Crystal; Symmetry; experiment; Method; Result
rubidium lanthanum copper oxide RbLaCuO3; C2/m, No. 12; -; r2SCAN meta-GGA; mean Cu spin moment together with the spin it induces in its surroundings 0.57 Bohr magnetons
Ca2Fe2CP2; C2/m, No. 12; -; r2SCAN meta-GGA; "zz component of the C electric-field-gradient tensor in its principal axis system -2.93 ×10²¹ V/m²; ηQ(C) 0.19; zz component of the P electric-field-gradient tensor in its principal axis system 2.95 ×10²¹ V/m²; ηQ(P) 0.29"
Rb2SrPu3O12; P-1; -; r2SCAN meta-GGA; computed band gap Eg 1.08 eV
barium arsenide BaAs; Immm, No. 71; -; r2SCAN+rVV10; "energy above the convex hull 48 meV/atom; cohesive energy 3.90 eV per atom; calculated density 4.69 g/cm^3"
double perovskite La2MgIrO6; -; -; r2SCAN meta-GGA; "me* (DOS) 3.9 m_0; Nc at 300 K 2e+20 per cm³; energy of the next same-spin conduction band above the lowest conduction band 0.00 eV; ΔE from CBM to opposite-spin CBM 2.67 eV; mh* 3.8 m_0; hole density-of-states effective mass 3.6 m_0"
Ba2Sr2In intermetallic; I4/mmm, No. 139; -; r2SCAN meta-GGA; "volume dependence of the magnetic moment, ∂ln m/∂ln V 1.32; modulus of hydrostatic compression 13.0 GPa"
C14H12O2; P-1, No. 2; -; HSE06 hybrid DFT; computed band gap Eg 4.19 eV
cubic Laves phase UAl2; -; bulk modulus 83 GPa; r2SCAN meta-GGA; bulk modulus K 81 GPa